Simulation summary

When an O atom (bonded to 2 Ga and 2 Zn; to 2 Ga and 1 Zn without the defect; 3.88 Å from the defect) at interstitial H (charge -1; as H on metal; nearest metals Ga at 1.6 Å, Zn at 2.0 Å, Ga at 2.8 Å, In at 3.0 Å and Ga at 3.3 Å) in am-InGaZnO4 is calculated with LAK on r2SCAN geometries (remark: such values missed their lab check; a learned potential made the glass; usually not the lowest form at this charge; includes a lasting rearrangement of the glass; the sign means little, as η is near 1), the quadrupole coupling C_Q of ¹⁷O is 2.16 MHz.
We ran DFT-r2SCAN on an O atom (bonded to 1 In, 1 Ga and 1 Zn; 3.54 Å from the defect) at an O vacancy holding one H (charge -1; as H on metal; the missing O was bonded to 2 In and 1 Ga; nearest metals Ga at 1.6 Å, In at 1.9 Å, In at 2.3 Å, In at 3.2 Å and Zn at 3.3 Å) in non-crystalline In–Ga–Zn oxide with [In]:[Ga]:[Zn] = 1:2:1 (remark: such values missed their lab check; a learned potential made the glass; metals trap two of the electrons, and in HSE06 such forms are almost never as stable as charge +1) and found that its quadrupole coupling C_Q of ¹⁷O is 4.88 MHz and its field-gradient asymmetry η is 0.44.
We ran HSE06 on r2SCAN geometries on an O atom (bonded to 1 Ga and 3 Zn; 2.98 Å from the defect) at an O vacancy holding one H (charge +1; as H on metal; the missing O was bonded to 3 Ga; nearest metals Ga at 1.7 Å, Ga at 2.0 Å, Ga at 2.7 Å, Zn at 3.2 Å and Zn at 3.2 Å) in amorphous Ga-Zn oxide (Ga:Zn = 1:1) (remark: such values missed their lab check; a learned potential made the glass) and found that its quadrupole coupling C_Q of ¹⁷O is 2.42 MHz.
When an O atom (bonded to 1 In and 2 Ga; 3.19 Å from the defect) at interstitial H (charge +1; as a hydroxyl; nearest metals In at 2.3 Å, In at 2.5 Å, In at 2.6 Å, Ga at 2.6 Å and In at 3.2 Å) in non-crystalline In–Ga–Zn oxide with [In]:[Ga]:[Zn] = 5:1:3 is calculated with DFT-r2SCAN (remark: such values missed their lab check; a learned potential made the glass), the quadrupole coupling C_Q of ¹⁷O is 4.71 MHz and the field-gradient asymmetry η is 0.14.
When an O atom (bonded to 3 In and 1 Zn; 3.02 Å from the defect) at an O vacancy holding two H (charge 0; as two H on metals; the missing O was bonded to 2 In and 1 Ga; nearest metals In at 1.8 Å, Ga at 2.1 Å, In at 2.4 Å, Ga at 3.1 Å and Zn at 3.4 Å) in non-crystalline In–Ga–Zn oxide with [In]:[Ga]:[Zn] = 3:1:2 is calculated with LAK on r2SCAN geometries (remark: such values missed their lab check; a learned potential made the glass; includes a lasting rearrangement of the glass), the quadrupole coupling C_Q of ¹⁷O is -2.36 MHz.
We ran LAK on r2SCAN geometries on an O atom (bonded to 4 Zn; 2.92 Å from the defect) at interstitial H (charge -1; as H on metal; nearest metals Zn at 1.7 Å, Zn at 1.7 Å, Zn at 2.5 Å, Zn at 2.7 Å and Zn at 2.8 Å) in indium zinc oxide (amorphous, 1 In per 3 Zn) (remark: such values missed their lab check; a learned potential made the glass; usually not the lowest form at this charge) and found that its quadrupole coupling C_Q of ¹⁷O is 3.01 MHz.
We ran HSE06 on r2SCAN geometries on an O atom (bonded to 3 In and 1 Ga at 2.12 to 2.27 Å) in indium gallium oxide (amorphous, 1 In per 1 Ga) (quenched structure 2, no defects) (remark: such values missed their lab check; a learned potential made the glass) and found that its quadrupole coupling C_Q of ¹⁷O is -2.61 MHz.
We ran LAK on r2SCAN geometries on an O atom (bonded to 2 Ga and 2 Zn at 1.84 to 2.27 Å) in non-crystalline In–Ga–Zn oxide with [In]:[Ga]:[Zn] = 1:1:2 (quenched structure 3, no defects) (remark: such values missed their lab check; a learned potential made the glass) and found that its quadrupole coupling C_Q of ¹⁷O is 5.32 MHz.